- a single Hf adatom at a B step (with a triangular microfacet) of Ti(0001): DFT-PBEsol (remark: the adatom is metastable, as it's lower once it enters or rearranges the surface) distance to the nearest Ti atom (at the step's foot) 2.55 Å, magnitude of its Hirshfeld spin moment (at the step's foot) 0.00 μB